La2CoPtGe4 (Amm2, #38), (010) slab, 8.6 Å thick film / HSE / work function: 3.7 eV